First-principles data

Q: What does r2SCAN+rVV10 give for monoclinic benzene (C6H6) (2 GPa)?
A: The computed smallest direct gap is 4.475 eV.